DFT results

Formula; Case; Method; Remark; Result
amorphous mixed oxide of indium, gallium and zinc in the atomic proportions 3:2:1; "In atom (bonded to 5 O; 2.98 Å from the defect) at interstitial H (charge -1; as H on metal; nearest metals In at 1.8 Å, Ga at 2.5 Å, Zn at 2.7 Å, In at 3.0 Å and Ga at 3.1 Å)"; r2SCAN meta-GGA; "such values missed their lab check, which had only other elements; a learned potential made the glass; usually not the lowest form at this charge"; "nuclear quadrupole interaction constant C_Q(¹¹⁵In) 124 MHz; EFG asymmetry parameter η 0.83"
amorphous In-Zn oxide (In:Zn = 5:1); "In atom (bonded to 5 O; 3.48 Å from the defect) at an O vacancy holding two H (charge 0; as two H on metals; the missing O was bonded to 2 In and 1 Zn; nearest metals Zn at 1.9 Å, In at 2.2 Å, In at 2.4 Å, Zn at 3.2 Å and In at 3.4 Å)"; LAK on r2SCAN geometries; "such values missed their lab check, which had only other elements; a learned potential made the glass; the structure isn't a minimum in HSE06"; nuclear quadrupole interaction constant C_Q(¹¹⁵In) 304 MHz
amorphous InGaO_x (In/Ga = 3/1); "In atom (bonded to 6 O; to 7 O without the defect; 2.67 Å from the defect) at an O vacancy (charge +2; the missing O was bonded to 4 In; nearest metals In at 2.5 Å, In at 2.6 Å, In at 2.7 Å, In at 2.8 Å and Ga at 2.9 Å)"; LAK on r2SCAN geometries; "such values missed their lab check, which had only other elements; a learned potential made the glass"; nuclear quadrupole interaction constant C_Q(¹¹⁵In) 183 MHz
amorphous mixed oxide of indium, gallium and zinc in the atomic proportions 4:1:1; "In atom (bonded to 5 O; 3.04 Å from the defect) at an O vacancy (charge +2; the missing O was bonded to 2 In and 1 Ga; nearest metals Ga at 2.2 Å, In at 2.3 Å, In at 2.4 Å, Zn at 3.0 Å and In at 3.0 Å)"; LAK on r2SCAN geometries; "such values missed their lab check, which had only other elements; a learned potential made the glass; includes a lasting rearrangement of the glass"; nuclear quadrupole interaction constant C_Q(¹¹⁵In) 235 MHz
amorphous InGaO_x (In/Ga = 1/5); "In atom (bonded to 6 O; to 5 O without the defect; 2.57 Å from the defect) at interstitial H (charge +1; as a hydroxyl; nearest metals Ga at 2.5 Å, In at 2.6 Å, Ga at 2.6 Å, In at 2.6 Å and Ga at 2.7 Å)"; LAK on r2SCAN geometries; "such values missed their lab check, which had only other elements; a learned potential made the glass"; nuclear quadrupole interaction constant C_Q(¹¹⁵In) 212 MHz
amorphous InZnO_x (In/Zn = 2/1); "In atom (bonded to 5 O; 3.74 Å from the defect) at interstitial H (charge -1; as H on metal; nearest metals Zn at 1.9 Å, In at 2.0 Å, Zn at 2.1 Å, Zn at 2.8 Å and In at 3.3 Å)"; HSE06 on r2SCAN geometries; "such values missed their lab check, which had only other elements; a learned potential made the glass; usually not the lowest form at this charge"; nuclear quadrupole interaction constant C_Q(¹¹⁵In) 302 MHz
amorphous mixed oxide of indium, gallium and zinc in the atomic proportions 3:1:1; "In atom (bonded to 4 O; to 5 O without the defect; 2.32 Å from the defect) at an O vacancy (charge 0; the missing O was bonded to 4 In; nearest metals In at 1.8 Å, In at 1.9 Å, In at 2.3 Å, In at 2.8 Å and Zn at 3.8 Å)"; LAK on r2SCAN geometries; "such values missed their lab check, which had only other elements; a learned potential made the glass; the structure isn't a minimum in HSE06; includes a lasting rearrangement of the glass"; nuclear quadrupole interaction constant C_Q(¹¹⁵In) -292 MHz
amorphous InZnO_x (In/Zn = 1/2); "In atom (bonded to 5 O; 2.12 Å from the defect) at an O vacancy (charge +2; the missing O was bonded to 2 In and 1 Zn; nearest metals In at 2.1 Å, Zn at 2.2 Å, In at 2.3 Å, Zn at 2.6 Å and Zn at 3.2 Å)"; r2SCAN meta-GGA; "such values missed their lab check, which had only other elements; a learned potential made the glass; the sign means little, as η is near 1"; "nuclear quadrupole interaction constant C_Q(¹¹⁵In) 251 MHz; EFG asymmetry parameter η 0.96"
amorphous mixed oxide of indium, gallium and zinc in the atomic proportions 2:1:1; "In atom (bonded to 5 O; 2.79 Å from the defect) at an O vacancy holding two H (charge +2; as one H on metal and a hydroxyl; the missing O was bonded to 1 In, 2 Ga and 1 Zn; nearest metals Ga at 1.7 Å, Zn at 2.0 Å, In at 2.2 Å, Ga at 2.9 Å and In at 3.8 Å)"; HSE06 on r2SCAN geometries; "such values missed their lab check, which had only other elements; a learned potential made the glass"; nuclear quadrupole interaction constant C_Q(¹¹⁵In) -114 MHz
amorphous mixed oxide of indium, gallium and zinc in the atomic proportions 10:1:1; In atom (bonded to 5 O at 2.11 to 2.21 Å), undefected host, quenched structure no. 7; r2SCAN with semicore states; "such values missed their lab check, which had only other elements; a learned potential made the glass"; nuclear quadrupole interaction constant C_Q(¹¹⁵In) 210 MHz
amorphous InGaO_x (In/Ga = 1/1); "In atom (with a share of the trapped electrons; neighbours O at 2.08, 2.10, 2.15 and 2.20 Å; nearest metal In at 2.77 Å; 2.77 Å from the defect) at interstitial H (charge -1; as a hydroxyl; nearest metals Ga at 2.5 Å, In at 2.5 Å, In at 2.7 Å, In at 2.7 Å and In at 2.8 Å)"; r2SCAN meta-GGA; "such values missed their lab check, which had only other elements; a learned potential made the glass; it may ionize in a larger cell; metals trap two of the electrons, and in HSE06 such forms are almost never as stable as charge +1; includes a lasting rearrangement of the glass"; "nuclear quadrupole interaction constant C_Q(¹¹⁵In) -259 MHz; EFG asymmetry parameter η 0.83"
amorphous mixed oxide of indium, gallium and zinc in the atomic proportions 1:3:2; "In atom (bonded to 4 O and 1 H; to 5 O without the defect; 2.00 Å from the defect) at an O vacancy holding one H (charge -1; as H on metal; the missing O was bonded to 2 In, 1 Ga and 1 Zn; nearest metals Ga at 2.1 Å, In at 2.2 Å, Zn at 2.2 Å, In at 2.4 Å and Zn at 3.2 Å)"; LAK on r2SCAN geometries; "such values missed their lab check, which had only other elements; a learned potential made the glass; it may ionize in a larger cell; metals trap two of the electrons, and in HSE06 such forms are almost never as stable as charge +1"; nuclear quadrupole interaction constant C_Q(¹¹⁵In) 250 MHz